## Er-substituted GaN in the layered hexagonal phase, kept flat, with Er at 33.3% cation-site occupancy, stress-free, one quasi-random Ga32Er16N48 cell
r²SCAN results
remark: not checked against measurements
energy relative to the wurtzite-type (B4) structure: 258.1 meV per formula unit

## (Be, Hf)-codoped AlN in the rocksalt structure (4.17% and 4.17% of cation sites, respectively), stress-free, one quasi-random Al44Be2Hf2N48 cell
HSE06 on r²SCAN+rVV10 geometries results
remark: the same calculation in r2SCAN+rVV10 missed its lab check
energy relative to the wurtzite-type (B4) structure: 289.6 meV per formula unit

## Sc-substituted AlN in the layered hexagonal phase, kept flat, with Sc at 45.8% cation-site occupancy, stress-free, one quasi-random Al26Sc22N48 cell
r²SCAN results
remark: not checked against measurements
energy relative to the wurtzite-type (B4) structure: 31.9 meV per formula unit

## In-doped rocksalt GaN with 33.3% of the cation sites substituted, stress-free, one quasi-random Ga32In16N48 cell
HSE06 on r²SCAN+rVV10 geometries results
remark: the same calculation in r2SCAN+rVV10 missed its lab check
energy relative to the wurtzite-type (B4) structure: 803.5 meV per formula unit

## Al₀.₆₇Sc₀.₃₃N in the zinc blende structure with titanium occupying 2.08% of the cation sites and carbon 2.08% of the anion sites, stress-free, one quasi-random Al31Sc16TiCN47 cell
r²SCAN results
remark: not checked against measurements
energy relative to the wurtzite-type (B4) structure: 106.0 meV per formula unit

## Ga-doped rocksalt Al₀.₈₃Sc₀.₁₇N with 8.33% of the cation sites substituted, stress-free, one quasi-random Al36Sc8Ga4N48 cell
r²SCAN results
remark: the same calculation in r2SCAN+rVV10 missed its lab check
energy relative to the wurtzite-type (B4) structure: 300.7 meV per formula unit

## Mg/Hf co-doped zinc-blende GaN (25% Mg and 25% Hf, as fractions of cation sites), stress-free, one quasi-random Ga24Mg12Hf12N48 cell
r²SCAN results
remark: not checked against measurements
energy relative to the wurtzite-type (B4) structure: 56.5 meV per formula unit

## (Zn, Si)-codoped AlN in the rocksalt structure (25% and 25% of cation sites, respectively), stress-free, one quasi-random Al24Zn12Si12N48 cell
PBEsol results
remark: the same calculation in r2SCAN+rVV10 missed its lab check
energy relative to the wurtzite-type (B4) structure: 468.9 meV per formula unit